DFT results

compound; method; remark; static dielectric constant
melt-quenched amorphous Ge10Si22Te24Se44 (at.%); r²SCAN; a learned potential made the glass; 8.65
melt-quenched amorphous (Y2O3)0.538(TiO2)0.462; r²SCAN; a learned potential made the glass; 20.5
melt-quenched amorphous (SnO2)0.436(In2O3)0.212(ZrO2)0.206(ZnO)0.145; r²SCAN; a learned potential made the glass; 15.7
melt-quenched amorphous (SnO2)0.615(Ga2O3)0.183(WO3)0.201; r²SCAN; a learned potential made the glass; 13.5
melt-quenched amorphous TiO2–HfO2 (79 mol% TiO2, 21 mol% HfO2); r²SCAN; a learned potential made the glass; 27.6
melt-quenched amorphous Si6Se73S21 (at.%); r²SCAN; a learned potential made the glass; 7.23
melt-quenched amorphous SiO2–La2O3 (95.3 mol% SiO2, 4.7 mol% La2O3); r²SCAN; a learned potential made the glass; 5.35
melt-quenched amorphous As37Se24S39 (at.%); r²SCAN; a learned potential made the glass; 10.4
amorphous Ge41Sb13Te25S21; r²SCAN; a learned potential made the glass; 26.2
melt-quenched amorphous (La2O3)0.259(ZrO2)0.519(Al2O3)0.222; r²SCAN; a learned potential made the glass; 19.6
melt-quenched amorphous In2O3–Al2O3 (66 mol% In2O3, 34 mol% Al2O3); r²SCAN; a learned potential made the glass; 14.2
melt-quenched amorphous HfO2–Ta2O5 (94.2 mol% HfO2, 5.8 mol% Ta2O5); r²SCAN; a learned potential made the glass; 20.6
melt-quenched amorphous In2O3–Ga2O3–ZnO (37.9 mol% In2O3, 34.5 mol% Ga2O3, 27.6 mol% ZnO); r²SCAN; a learned potential made the glass; 14.2
melt-quenched amorphous (SiO2)0.621(B2O3)0.221(Al2O3)0.159; r²SCAN; a learned potential made the glass; 4.33
melt-quenched amorphous Ga11Ge31Se50S8 (at.%); r²SCAN; a learned potential made the glass; 14.1
melt-quenched amorphous (HfO2)0.722(Ta2O5)0.183(BaO)0.095; r²SCAN; a learned potential made the glass; 17.2
amorphous Si62Y38 oxide; r²SCAN; a learned potential made the glass; 8.67
melt-quenched amorphous Si0.57B0.43O1.01N0.52; r²SCAN; a learned potential made the glass; 4.88
melt-quenched amorphous (HfO2)0.455(ZrO2)0.409(Y2O3)0.136; r²SCAN; a learned potential made the glass; 21.9
melt-quenched amorphous Zr0.64Y0.36O1.32N0.33; r²SCAN; a learned potential made the glass; 23.6
a-AlMgCaOxNy (Al:Mg:Ca = 61:23:16, O:N = 53:47); r²SCAN; a learned potential made the glass; 10.5
melt-quenched amorphous (Ga2O3)0.46(ZnO)0.467(SnO2)0.073; r²SCAN; a learned potential made the glass; 11.9
melt-quenched amorphous Si88N7C5 (ρ = 2.356 g/cm³); r²SCAN; a learned potential made the glass; 15.0
melt-quenched amorphous Mg0.5Si0.5O0.75N0.5; r²SCAN; a learned potential made the glass; 8.95